TaTiSi₂, slab cut parallel to the (100) plane, about 7 Å thick (on the ordered crystal's own axes), with V for the outermost Ti by DFT (PBE) (remark: doubtful) => largest on-site spin moment 0.895 μB
ordered Ga₀.₅Al₀.₅N(100) surface (Pmn2₁, orthorhombic), 4.8 Å film by DFT (PBE) => average nearest-neighbor distance ⟨dNN⟩ 1.850 Å, z_max − z_min of the slab's atomic positions 3.259 Å, shortest interatomic distance 1.803 Å
SnBeS2 (Cm), sheet, 2 layers by PBE+D3(BJ) => computed direct band gap 2.469 eV
ordered In₀.₅Ga₁.₅O₃ (R3, rhombohedral) by MACE-MPA-0+D3(BJ) (machine-learned potential) => E_mix (ref. In₂O₃ and Ga₂O₃, both R-3c) 20.80 meV atom⁻¹
Ti₂NbN₃ (I4/mmm, tetragonal), W incorporated on the Nb sublattice, 1 in 5 by PBE+rVV10L => electronic DOS in a window of about ±0.4 eV centered on the Fermi energy 0.433 states/eV per atom
Hf₂S(10-10) surface (P6₃/mmc, hexagonal), 5.8 Å film by DFT (PBEsol) => average nearest-neighbor distance ⟨dNN⟩ 2.510 Å, z_max − z_min of the slab's atomic positions 4.428 Å, shortest interatomic distance 2.479 Å
Pb3GeSn2 (P3m1), (11-20) surface, 9.5 Å film by DFT (PBE) (remark: doubtful) => electronic DOS in a window of about ±0.2 eV centered on the Fermi energy 0.308 states/eV per atom
ordered InSe₀.₅S₀.₅ (Pm, monoclinic) by HSE06 hybrid DFT => computed electronic band gap 1.49 eV
eta-Hf₃N₂ by rev-vdW-DF2 => electronic DOS in a window of about ±0.2 eV centered on the Fermi energy 0.269 states/eV per atom
2H-TaS2 (P63/mmc), neutral S vacancy, 24-atom cell by PBE+D3(BJ) => average outward displacement of the defect's nearest neighbors 0.177 Å, maximum atomic displacement in the host lattice 0.411 Å
BiSb3Te6 (Cm), sheet, 2 layers by PBE+D3(BJ) => VBM depth below vacuum 4.72 eV
Au₃Mg₂(0001) surface (P-3m1, trigonal), 16.8 Å film by DFT (PBEsol) => average nearest-neighbor distance ⟨dNN⟩ 2.704 Å, z_max − z_min of the slab's atomic positions 14.55 Å, shortest interatomic distance 2.658 Å
Hf3Ge2 (P4/mbm), (100) surface, 7.1 Å film by PET-OMat-S (machine-learned potential) => specific surface energy 2.07 J/m2
ScTaC₂ (P6₃/mmc, hexagonal), neutral C monovacancy, 32-atom cell by DFT (PBEsol) => average outward displacement of the defect's nearest neighbors 0.037 Å, maximum atomic displacement in the host lattice 0.161 Å
NaMnAs (P4/nmm), neutral As-on-Mn antisite, 24-atom cell, from the pure elements by DFT (PBE) => formation energy 1.70 eV
BaAg₂SnSe₄(001) surface (I222, orthorhombic), 12.9 Å film by r2SCAN meta-GGA => VBM depth below vacuum 5.01 eV